DFT results

A neutral calcium vacancy (V_Ca) in anhydrite (calcium sulfate) (Cmcm) (48-atom cell, chemical potentials of the pure elements) was studied in GGA-PBEsol, where its defect formation enthalpy ΔHf equals 11.14 eV. Within DFT-LDA, a neutral Al vacancy in ScAlO3 (R32) (40-atom cell, from the pure elements) (remark: doubtful: it includes the strain energy of another functional's geometry) is found to have a defect formation enthalpy ΔHf of 12.60 eV. Within r2SCAN+rVV10, a neutral hafnium self-interstitial (Hf_i) in HfTiO4 (hafnium titanate) (Pmc2_1) (24-atom cell, chemical potentials of the pure elements) (remark: doubtful: it includes the strain energy of another functional's geometry) is found to have a defect formation enthalpy ΔHf of 0.89 eV. Experimentally, Au (fcc, Fm-3m) has a vacancy formation energy of 0.95 eV. Within GGA-PBE, a neutral vacancy (V_Au) in Au (gold) (27-atom cell, chemical potentials of the pure elements) is found to have a defect formation enthalpy ΔHf of 0.42 eV. Neutral oxygen at an interstitial site (O_i) in indium aluminum antimonide (In5AlSb6) (Pmm2) (24-atom cell, chemical potentials of the pure elements) was studied in GGA-PBE (remark: doubtful: it includes the strain energy of another functional's geometry), where its defect formation enthalpy ΔHf equals -2.03 eV. A neutral aluminum self-interstitial (Al_i) in GaAlPN (Pmm2) (32-atom cell, chemical potentials of the pure elements) was studied in r²SCAN (remark: doubtful: it includes the strain energy of another functional's geometry), where its defect formation enthalpy ΔHf equals 2.54 eV. Within PET-MAD-S 1.6+D3(BJ) (machine-learned potential), a neutral zinc antisite on the arsenic site (Zn_As) (next to 1 Na, 2 Sc and 4 Zn) in sodium scandium zinc arsenide (NaScZn4As4) (P-1) (30-atom cell, chemical potentials of the pure elements) is found to have a defect formation enthalpy ΔHf of 2.62 eV. Within GGA-PBE, a neutral nitrogen vacancy (V_N) (site 6 of 6) in lanthanum scandium indium nitride (La3Sc2InN6) (P3m1) (36-atom cell, chemical potentials of the pure elements) is found to have a defect formation enthalpy ΔHf of 1.61 eV.